DFT results

When HfBa2S2Se2 in I4/mmm, tetragonal is calculated with DFT-PBEsol, the shear modulus (Hill average) is 30.27 GPa, the Young's modulus (Hill average) is 77.63 GPa, the elastic constant C11 is 132.0 GPa, the elastic constant C12 is 30.39 GPa and the elastic constant C13 is 26.55 GPa.
When the (10-10) surface plane of Ir3RuLa2 in P63/mmc, hexagonal (film thickness 14.1 Å) is calculated with DFT-HSE06, the work function is 2.67 eV.
We ran r2SCAN+rVV10 on Se substituting for Al in ZnAl2O4 spinel in Fd-3m (1 in 16) and found that its net spin moment of the cell is 1 μB and its largest spin moment on one atom is 0.375 μB.
When the (001) surface plane of RuMgO4 in P2/c, monoclinic (film thickness 5.0 Å) is calculated with optB86b-vdW, the work function is 5.77 eV.
When the (10-10) surface plane of GaAg2Ca in R-3m, rhombohedral (film thickness 5.2 Å) is calculated with r2SCAN+D3(BJ), the work function is 3.28 eV.
We ran DFT-HSE06 on a (001) film of VCuAl (about 8 Å thick) (remark: doubtful) and found that its work function is 4.47 eV.
We ran DFT-HSE06 on Cd substituting for Si in β-Y2Si2O7 in C2/m (1 in 6) and found that its lattice constant a is 6.937 Å, its lattice constant b is 9.132 Å, its lattice constant c is 4.806 Å, its mean distance from the doped site to its 4 nearest neighbours is 2.108 Å and its change in volume per atom is 3.844 %.
When SnCd2K2Rb2Si in Amm2, orthorhombic is calculated with r2SCAN0, the computed band gap is 1.12 eV.
We ran optB86b-vdW on a Li substitutional on Sn (LiSn) in rock-salt tin selenide in Fm-3m, cubic (1/16 substitution) (remark: doubtful: it includes the strain energy of another functional's geometry) and found that its substitution energy is -1.08 eV.
When Hf substituting for Bi (site 1 of 3) in Bi3InSe6 in Cm (1 in 9) is calculated with r2SCAN+D3(BJ) (remark: doubtful), the substitution energy is -2.23 eV.
We ran PET-OMat-S (machine-learned potential) on Pb2SnFe2V in Amm2, orthorhombic and found that its bulk modulus is 68 GPa.
When a Sn substitutional on Sb (SnSb) (4-fold site) in InIr4Sr2Sb3 in C222, orthorhombic (1/9 substitution) is calculated with SOGGA11, the density of states within about 0.4 eV of the Fermi level is 0.567 states/eV per atom.
When a sheet of CaPS3 is calculated with DFT-PBEsol, the ionization energy is 6.76 eV.
When Ba2Sr3Nb4O15 in P3m1 is calculated with DFT-PBEsol, the hole mass (harmonic mean over directions) is 1.425 m_e.
When the (11-20) surface plane of VTi2C in P63/mmc, hexagonal (film thickness 4.4 Å) is calculated with HSEsol (remark: doubtful: it includes the strain energy of another functional's geometry), the surface energy is 2.45 J/m2.
When a neutral missing Sn atom (VSn) (site 2 of 3) in Sn4Rh3InSr2 in P-4m2, tetragonal (relative to the pure elements, supercell of 30 atoms) is calculated with DFT-HSE06 (remark: doubtful: it includes the strain energy of another functional's geometry), the defect formation energy is 2.44 eV.
We ran rev-vdW-DF2 on a neutral interstitial F atom (F_i) in Zn8SeTe7 in Cm, monoclinic (32-atom supercell) and found that its computed widest gap near the Fermi level is 1.036 eV and its computed gap between filled and empty levels is 0.000 eV.
We ran DFT-HSE06 on LuScMn2Fe2C4 in C2 and found that its energy of formation is 0.29 eV/atom.
When a vanadium substitutional on Cd in rock-salt cadmium sulfide (with 12.5% vanadium) is calculated with TASK, the net spin moment of the cell is 3 μB and the largest spin moment on one atom is 2.644 μB.
We ran DFT-PBEsol on CdPb5S6 in P-3m1, trigonal and found that its lowest optical phonon at the zone centre (negative if imaginary) is 30.36 cm⁻¹.
We ran DFT (LDA) on SnTiCd2Cu4Se4Te4 in Amm2, orthorhombic (remark: doubtful: it includes the strain energy of another functional's geometry) and found that its energy of formation is -0.28 eV/atom.
We ran DFT-HSE06 on the (110) surface plane of Au5SrBa4 in P4/mmm, tetragonal (film thickness 5.5 Å) and found that its computed band gap is 0.00 eV.
When Cl substituting for C (site 1 of 2) in Ti5C4O in R-3m (1 in 16) is calculated with DFT-r2SCAN, the density of states within about 0.4 eV of the Fermi level is 0.310 states/eV per atom.
We ran DFT-PBEsol on a neutral missing Te atom (VTe) (next to 2 Hf and 1 Zr) in a sheet of ZrHfS2Te2 (relative to the pure elements, supercell of 36 atoms) and found that its defect formation energy is 1.98 eV.